Computed values

Calculations on Sc10Ga3Te3 (P-62m) with r2SCAN meta-GGA yield a d ln M/d ln V of 0.81 and a K of 77.7 GPa. Calculations on rhombohedral Ga3Co8Mn4As (R-3m, no. 166) with r2SCAN meta-GGA yield a d ln M/d ln V of 0.64 and a K of 197 GPa. With r2SCAN meta-GGA, we obtain for tetragonal Rh3Fe4 (I4/mmm, no. 139) a d ln M/d ln V of 0.42 and a K of 203 GPa. Calculations on monoclinic MnHf2Si2 (C2/m, no. 12) with r2SCAN meta-GGA yield a d ln M/d ln V of 2.43 and a K of 138 GPa.